Simulation summary

We ran r2SCAN+rVV10 on the Mo_{Co} defect in C15 Co2Ti (Fd-3m, cubic) (1 in 16) and found that its substitution energy E_sub is 0.44 eV.

We ran HSE06 hybrid DFT on the Sc_{Al} defect (4-fold site) in Al3InMg2O8 (C2/m, monoclinic) (1 in 6) (remark: doubtful: it includes the strain energy of another functional's geometry) and found that its substitution energy E_sub is -1.01 eV.

We ran SevenNet-l3i5 (machine-learned potential) on the (100) face of BNTi2 (Cmcm, orthorhombic) (4.7 Å film) and found that its surface energy σ is 2.80 J/m2.

When the (110) face of AlV3 (P4/mmm, tetragonal) (8.6 Å film) is calculated with SOGGA, the E_vac − E_F is 4.76 eV.

We ran r2SCAN meta-GGA on the V_{W}^{×} defect (site 4 of 4) in Mo7W5 (P2/m, monoclinic) (24-atom cell) and found that its mean outward displacement of first-shell atoms from the defect site is -0.019 Å and its maximum host-atom displacement is 0.032 Å.

When NTi2 (P-31m, trigonal) is calculated with r2SCAN+D3(BJ), the DOS within ~0.2 eV of E_F is 0.744 states/eV per atom.

We ran r2SCAN meta-GGA on Au6Ge3Sr2 (P31m, trigonal) and found that its a is 7.814 Å and its unit-cell parameter c is 4.552 Å.

We ran HSE06 hybrid DFT on the (110) face of Al2AsBi (I-42d, tetragonal) (10.6 Å film) and found that its mean nearest-neighbour distance is 2.521 Å, its slab thickness between the outermost nuclei is 9.168 Å and its minimum distance between any two atoms is 2.417 Å.

We ran r2SCAN meta-GGA on the (0001) face of Al3Ti4 (P63/m, hexagonal) (6.7 Å film) and found that its E_vac − E_F is 4.39 eV.

We ran DFT (PBEsol) on a sheet of ScBi2SbSe6 (remark: doubtful) and found that its electron affinity (EA) is 4.88 eV.

When the (010) surface of WPt5 (Cmmm) (5.9 Å film) is calculated with HSE12s (remark: doubtful: it includes the strain energy of another functional's geometry), the surface energy σ is 1.77 J/m2.

We ran r2SCAN+SOC on the (010) surface of BaPt2InSn (P21/m) (7.0 Å film) and found that its E_vac − E_F is 3.45 eV.

We ran HSE06 hybrid DFT on Nb4Ta4Ti (Fmmm, orthorhombic) and found that its theoretical E_g is 0.00 eV.

When the V_{Ga}^{×} defect (site 3 of 6) in As4Ga6InP3 (R3m, rhombohedral) (42-atom cell, from the pure elements) is calculated with MACE-MPA-0 (machine-learned potential), the E_form is 2.53 eV.

We ran revTPSS on Nb2Si8TiZr (C222, orthorhombic) and found that its DOS within ~0.4 eV of E_F is 0.269 states/eV per atom.

We ran r2SCAN meta-GGA on the V_{As}^{×} defect (site 4 of 4) in As5Ga3In5P3 (Pmm2, orthorhombic) (32-atom cell) (remark: doubtful: the moment doesn't fit the electron count, so bands are partly filled on this k-mesh) and found that its theoretical largest spacing between adjacent energy levels near the Fermi level is 0.244 eV and its theoretical energy gap between occupied and unoccupied states is 0.000 eV.

When Mo2Se8VW (Pmm2, orthorhombic) is calculated with r2SCAN meta-GGA, the DOS within ~0.4 eV of E_F is 0.323 states/eV per atom.

We ran HSE06 hybrid DFT on the (010) face of Mo2NbW4 (Fmm2, orthorhombic) (8.9 Å film) and found that its E_vac − E_F is 4.78 eV.

We ran HSE12+SOC on the (010) face of Ba3Ge2Mg (Ibam, orthorhombic) (7.7 Å film) and found that its theoretical E_g is 0.40 eV.

We ran optB86b-vdW on ordered Sn0.5Ge0.5Se (P21/m, monoclinic) (remark: doubtful: it includes the strain energy of another functional's geometry) and found that its E_form is -0.37 eV atom⁻¹.

When the (10-10) surface of ScCuGe (P-62m) (22.3 Å film) is calculated with HSE06 hybrid DFT, the theoretical E_g is 0.00 eV.

We ran HISS on Nb substituting for Ta (next to 7 Al, 5 Cu, 1 Ta and 3 W) in Ta3WCu4Al4 (Cm) (1 in 9) and found that its DOS within ~0.4 eV of E_F is 0.266 states/eV per atom.

We ran r2SCAN+rVV10 on the (010) face of MnSbTi (Pnma, orthorhombic) (7.6 Å film) (remark: doubtful) and found that its surface energy σ is 1.45 J/m2.

We ran optB88-vdW on LuScS2Br2 (Pmm2) and found that its CBM effective mass is 1.61 mₑ.

We ran DFT-LDA on Cr2ScTe4 (C2/m, monoclinic) and found that its DOS within ~0.2 eV of E_F is 0.540 states/eV per atom, its spin polarisation in the vicinity of the Fermi level is 43.85 % and its maximum local spin moment is 3.153 Bohr magnetons.

When AlAs4Ga3In2Sb2 (P1, triclinic) is calculated with HSE06 hybrid DFT, the theoretical E_g is 0.88 eV.

We ran DFT (PBEsol) on a (100) film of Ag3BaIn (about 8 Å thick, with Cu for the outermost Ag) and found that its mean nearest-neighbour distance is 2.721 Å, its vertical distance between the top and bottom atoms is 4.974 Å and its substituent–host NN distance in the slab is 2.507 Å.

We ran PET-MAD-S 1.6 (machine-learned potential) on HfGaAl (P4/nmm) and found that its frequency of the lowest Γ-point optical mode (negative values denote imaginary frequencies) is 80.54 cm-1.

We ran PET-OMAD-S (machine-learned potential) on Ag4Ca5Pd (P4/mmm, tetragonal) and found that its C44 is 24.81 GPa, its Poisson's ratio (Voigt–Reuss–Hill average) is 0.297, its v_L (polycrystal) is 3.711 km s⁻¹, its v_t (polycrystal) is 1.995 km s⁻¹ and its Debye temperature from elastic constants is 231.7 K.

When ClFeO4W (P4/nmm, tetragonal) is calculated with r2SCAN+rVV10 (remark: not the ground state), the magnetization M is 0.71 μB per atom.

We ran HSE06+BSE on LiAg3Cl4 (I-42m) and found that its lowest direct exciton binding energy is 0.641 eV, its lowest bright exciton energy is 2.788 eV, its E_onset (α = 10 μm⁻¹) is 2.700 eV, its spectral reflectance at 589 nm is 9.917 % and its n(589 nm) is 1.919.

When a neutral Si vacancy in Zn2SnSi2O8 (C2/m) (26-atom cell) is calculated with HSE06 hybrid DFT, the net spin magnetic moment per cell is 4 Bohr magnetons and the maximum local spin moment is 0.851 Bohr magnetons.